Simulation summary

Within HISS, tin-site calcium (Ca_Sn) in rutile tin dioxide (spin magnetic moments of 1 and 0 μB in charge states -1 and -2, respectively) (remark: such values missed their lab check) is found to have a photon energy of vertical emission on electron capture at charge -1, if radiative of 0.80 eV, a vertical excitation energy from the defect level to the CBM, initial charge state -2 of 3.57 eV, an Eem for hole capture at q = -2 (vertical, if radiative) of 0.48 eV and a vertical absorption energy for exciting a valence band electron to the defect at charge -1 of 3.25 eV.
the reactant complex of the gas-phase ligand exchange Rh(EtCp)(cod) + AlCl3 → Rh(cod)Cl + Al(EtCp)Cl2 (singlet; cod: 1,5-cyclooctadiene) was studied in r²SCAN-D4//ωB97X-D3(BJ) (remark: not checked against measurements), where its ΔH_298 with respect to the isolated reactants equals -93.1 kJ mol⁻¹.
O trapped at a vacancy of C in NbC (Fm-3m) was studied in RPBE on rescaled r²SCAN geometries (remark: not checked against measurements), where its log10 of the vacancy concentration per host atom required to trap 50% of the O at 100 °C equals -55.3, its log10 of the vacancy concentration per host atom required to trap 50% of the O at 400 °C equals -30.2 and its log10 of the vacancy concentration per host atom required to trap 50% of the O at 800 °C equals -18.5.
Within r2SCAN, Zn substituting for Al near the a-Al₂O₃/a-InGaZnO₄ interface (layer: amorphous Al₂O₃, distance from interface 1: 0.9 Å, bonded atoms: 4 O) (remark: one site in one model; shallow levels aren't counted; includes a wider rearrangement of the stack) is found to have a preferred charge state for a Fermi level at the valence band top of amorphous InGaZnO₄ of 1 e and a most stable charge state when EF lies at the CBM of a-InGaZnO₄ of -1 e.
one palladium atom adsorbed on a 1T-phase HfS₂ monolayer was studied in transition-state theory on PBEsol with r²SCAN+rVV10's prefactor (remark: the same calculation in r2SCAN+rVV10 missed its lab check on barriers), where its jump rate per path along the easiest diffusion direction at 25 °C equals 0.027 s⁻¹, its jump rate per path along the easiest diffusion direction at 100 °C equals 18 s⁻¹, its jump rate per path along the easiest diffusion direction at 250 °C equals 30000 s⁻¹ and its jump rate per path along the easiest diffusion direction at 400 °C equals 1.8e+06 s⁻¹.
Within ωB97M-V/C-PCM//B3LYP-D4, acid hydrolysis of the Si–O bond in the low-k organosilicate cluster model Si(CH₃)(OH)₂-OH by aqueous H₃O⁺ (extra explicit waters: 3, etchant: 1 M, mechanism: associative) (remark: this method missed its lab check; probably too high, as the hydronium must stay beside the bond) is found to have a ΔG‡ at 25 °C (maximum rise in G from the reactants or any prior minimum) of 74.5 kJ mol⁻¹ and a log10 of the pseudo-first-order Eyring rate constant per bond in s⁻¹ at 25 °C and 1 mol/L etchant of -0.3.
Sb_2 cluster on the clean MgO(100) surface (most favorable adsorption geometry found, cluster unreacted with the surface) was studied in rev-vdW-DF2 (remark: the same calculation in r2SCAN+rVV10 missed its lab check; the flat form isn't level), where its Eb = [n E_adatom/slab − E_cluster/slab − (n − 1) E_slab]/n equals 1.23 eV, its adatom detachment energy (one atom, final state an isolated adatom) equals 2.46 eV and its Eb/n relative to isolated gas-phase atoms (positive = bound) equals 1.93 eV.
Within r²SCAN molecular dynamics, one impact of a neutral 50 eV Ar atom on β-Si₃N₄(0001) (6.0 NH₂/nm², 6.0 NH/nm²) after adding 5.3 HCl/nm² (incidence along the normal, b = 1.22 Å to H at height 4.1 Å above the top and b = 0.33 Å to H at height 3.1 Å above the top, aimed 0.1 Å from the highest Si atom, slab at 0 K, depths referenced to the host's highest atom, positive below, negative above) (remark: one trajectory, not a mean) is found to have a distance from the projectile to the nearest atom at 0.8 fs of 2.98 angstrom, a distance from the projectile to the nearest atom at 5 fs of 2.40 angstrom, a distance from the projectile to the nearest atom at 9.2 fs of 1.89 angstrom, a distance from the projectile to the nearest atom at 13.4 fs of 1.61 angstrom, a distance from the projectile to the nearest atom at 17.7 fs of 1.52 angstrom and a distance from the projectile to the nearest atom at 18.6 fs of 1.54 angstrom.